Simulation summary

Compound  Symmetry  Method  Static refractive index n(0)  Electronic dielectric constant  n(589 nm)  Long-wavelength Δn  Δn at 589 nm  Abbe number (νd)
cesium tetrachloromercurate (Cs2HgCl4)  Pnma  r²SCAN+rVV10 shifted to the HSE06 gap  1.72  2.96  1.75  0.047  0.051  29